gas-phase reaction AlBr3 + H2O → AlBr2(OH) + HBr
functional: CCSD(T)//PBE0-D3(BJ)
remark: not checked against measurements
reaction enthalpy at 298 K: 14.7 kJ/mol

gas-phase reaction SbH2(iBu) → SbH3 + Me2C=CH2
functional: ωB97M-V//PBE0-D3(BJ)
remark: not checked against measurements
reaction enthalpy at 298 K: 79.7 kJ/mol
ΔG (298 K, 1 bar): 36 kJ/mol
ΔG (500 K, 1 bar): 5 kJ/mol
ΔG (700 K, 1 bar): -25 kJ/mol

gas-phase reaction Hf(CH3O)(MeCp)2(CH3) + Si(NH2)4 → Hf(NHSi(NH2)3)(CH3O)(MeCp)2 + CH4, second reactant: a molecular model of an amino group; surface modeled: silicon nitride
functional: PW6B95-D3(BJ)//ωB97X-D3(BJ)
remark: not checked against measurements
enthalpy of reaction at 298 K: -106.0 kJ/mol

gas-phase reaction AlH(CH3)2 → Al(CH3) + CH4
functional: RPBE//PBE0-D3(BJ)
remark: not checked against measurements
reaction enthalpy at 298 K: 84.7 kJ/mol

gas-phase reaction Co(MeCp)(chd) + NH3 → Co(NH2)(chd) + MeCpH, chd: 1,3-cyclohexadiene
functional: r²SCAN-D4//PBE0-D3(BJ)
remark: not checked against measurements; a ground state's spin is unsure
reaction enthalpy at 298 K: 208.5 kJ/mol

abstraction reaction AlF₃ + H → AlF₂ + HF in the gas phase
functional: CCSD(T)//ωB97X-D3(BJ)
enthalpy of reaction at 298 K: 83.4 kJ/mol

the gas-phase reaction Nb((CH3)3CN)(N(CH3)2)3 → Nb(CH3C(CH3)N)(N(CH3)2)3 + CH3
functional: ωB97M-V//PBE0-D3(BJ)
remark: not checked against measurements
reaction enthalpy at 298 K: 275.8 kJ/mol

gas-phase reaction AlFI2 → AlFI + I
functional: CCSD(T)//PBE0-D3(BJ)
remark: not checked against measurements
reaction enthalpy at 298 K: 330.5 kJ/mol

gas-phase reaction Al(CH3O)(CH3)2 → Al(CH3O)(CH3) + CH3
functional: RPBE//PBE0-D3(BJ)
remark: not checked against measurements
reaction enthalpy at 298 K: 303.7 kJ/mol

gas-phase reaction AlMe2(NiPr2) → AlMe2(NHiPr) + propene
functional: ωB97M-V//PBE0-D3(BJ)
remark: not checked against measurements
reaction enthalpy at 298 K: 58.5 kJ/mol
ΔG (298 K, 1 bar): 0.0 kJ/mol
ΔG (500 K, 1 bar): -40 kJ/mol
ΔG (700 K, 1 bar): -78 kJ/mol

gas-phase reaction cyclo[C(CH2CH3)CH2CH2CH2CH2CH] → cyclo[C(CH2CH3)CH2CH2CH2CHCH] + H
functional: ωB97M(2)//PBE0-D3(BJ)
remark: not checked against measurements
reaction enthalpy at 298 K: 351.5 kJ/mol

gas-phase reaction NiF2 → NiF + F
functional: r²SCAN+rVV10//PBE0-D3(BJ)
reaction enthalpy at 298 K: 519.9 kJ/mol

the gas-phase oxidative addition RhCl(CO)2 + Si2H6 → Rh(SiH3)2Cl(CO)2
functional: PW6B95-D3(BJ)//ωB97X-D3(BJ)
remark: the same calculation in ωB97M-V missed its lab check on transition metals' reaction enthalpies
enthalpy of reaction at 298 K: -119.2 kJ/mol

gas-phase insertion Pt(MeCp)(CH3)3 + SiCl2 → Pt(SiCl2CH3)(MeCp)(CH3)2
functional: PBE0-D3(BJ)//ωB97X-D3(BJ)
remark: the same calculation in ωB97M-V missed its lab check on transition metals' reaction enthalpies
enthalpy of reaction at 298 K: -309.4 kJ/mol

gas-phase reaction HfCpCl3 + B(OH)(OSiH3)2 → Hf(OB(OSiH3)2)Cl3 + CpH, second reactant: a molecular model of boron's hydroxyl; surface modeled: silica
functional: PBE0-D3(BJ)//ωB97X-D3(BJ)
remark: not checked against measurements
enthalpy of reaction at 298 K: 31.5 kJ/mol

gas-phase ligand-exchange reaction TiBr₄ + Al(CH₃)₂Cl → TiBr₃Cl + Al(CH₃)₂Br
functional: r²SCAN-D4//ωB97X-D3(BJ)
remark: not checked against measurements
enthalpy of reaction at 298 K: 1.7 kJ/mol

abstraction reaction WO₂Cl₂ + CH₃ → WO₂Cl + CH₃Cl in the gas phase
functional: PW6B95-D3(BJ)//ωB97X-D3(BJ)
remark: the same calculation in ωB97M-V missed its lab check on transition metals' reaction enthalpies; strong spin-orbit coupling is left out
enthalpy of reaction at 298 K: 90.8 kJ/mol

gas-phase reaction Al(CH3CH(CH3)O)(CH3)2 + Si(NH2)4 → Al(NHSi(NH2)3)(CH3)2 + CH3CH(CH3)OH, second reactant: a molecular model of an amino group; surface modeled: silicon nitride
functional: PW6B95-D3(BJ)//ωB97X-D3(BJ)
remark: not checked against measurements; the new group bends back onto the metal, which a surface may not allow
enthalpy of reaction at 298 K: -16.3 kJ/mol

the gas-phase reaction Bi(OtBu)3 + NH3 → Bi(NH2)(OtBu)2 + tBuOH
functional: ωB97M(2)//PBE0-D3(BJ)
remark: not checked against measurements
reaction enthalpy at 298 K: 39.3 kJ/mol

abstraction reaction InF₃ + H → InF₂ + HF in the gas phase
functional: ωB97M-V//ωB97X-D3(BJ)
enthalpy of reaction at 298 K: -137.4 kJ/mol
Gibbs free energy of reaction at 100 °C and 1 bar: -152.9 kJ/mol
Gibbs free energy of reaction at 200 °C and 1 bar: -156.8 kJ/mol
Gibbs free energy of reaction at 300 °C and 1 bar: -160.6 kJ/mol
Gibbs free energy of reaction at 400 °C and 1 bar: -164.1 kJ/mol

the gas-phase reaction Si(CH3)3(OCH3) + Si(CH3)(OSiH3)3 → Si(CH3)4 + Si(OCH3)(OSiH3)3, second reactant: a molecular model of a methyl; surface modeled: a low-k organosilicate
functional: r²SCAN-D4//ωB97X-D3(BJ)
remark: not checked against measurements
enthalpy of reaction at 298 K: -3.1 kJ/mol

gas-phase reaction Ni(dmap)2 + HF → NiF(dmap) + Hdmap, dmap: 1-dimethylamino-2-propoxo
functional: r²SCAN-D4//PBE0-D3(BJ)
remark: not checked against measurements; a ground state's spin is unsure
reaction enthalpy at 298 K: 59.6 kJ/mol

the gas-phase reaction Ti(OtBu)4 + H2 → TiH(OtBu)3 + tBuOH
functional: ωB97M(2)//PBE0-D3(BJ)
remark: not checked against measurements
reaction enthalpy at 298 K: 147.4 kJ/mol

gas-phase reaction TiBr4 + SiH4 → TiHBr3 + SiH3Br
functional: ωB97M-V//PBE0-D3(BJ)
remark: not checked against measurements
reaction enthalpy at 298 K: 80.8 kJ/mol
ΔG (298 K, 1 bar): 70 kJ/mol
ΔG (500 K, 1 bar): 62 kJ/mol
ΔG (700 K, 1 bar): 53 kJ/mol